Simulation summary

Task: estimate the PET-OMat corrected by r2SCAN result for TbCuO2 (R-3m) (temperature: 1200).
Answer: difference between the largest and the smallest expansion along the cell's axes, from 300 K to 1200 K, in dynamics under a potential corrected by DFT 2.5 10⁻⁶/K and size of the mean linear thermal expansion from 300 to 1200 K 5.3 10⁻⁶/K

Task: estimate the PET-MAD corrected by r2SCAN result for zircon-type BVO (temperature: 1200).
Answer: difference between the largest and the smallest expansion along the cell's axes, from 300 K to 1200 K, in dynamics under a potential corrected by DFT 9.1 10⁻⁶/K and size of the mean linear thermal expansion from 300 to 1200 K 10.3 10⁻⁶/K

Task: estimate the PET-OMat corrected by r2SCAN result for tetragonal samarium vanadate (I4_1/amd) (temperature: 1200).
Answer: difference between the largest and the smallest expansion along the cell's axes, from 300 K to 1200 K, in dynamics under a potential corrected by DFT 7.2 10⁻⁶/K and size of the mean linear thermal expansion from 300 to 1200 K 6.0 10⁻⁶/K

Task: estimate the PET-OMat corrected by r2SCAN result for O8SiSm2W (I-4m2) (temperature: 1200).
Answer: difference between the largest and the smallest expansion along the cell's axes, from 300 K to 1200 K, in dynamics under a potential corrected by DFT 10.6 10⁻⁶/K and size of the mean linear thermal expansion from 300 to 1200 K 5.3 10⁻⁶/K

Task: estimate the PET-OMat corrected by r2SCAN result for zircon-type samarium arsenate (temperature: 1200).
Answer: difference between the largest and the smallest expansion along the cell's axes, from 300 K to 1200 K, in dynamics under a potential corrected by DFT 3.6 10⁻⁶/K and size of the mean linear thermal expansion from 300 to 1200 K 6.2 10⁻⁶/K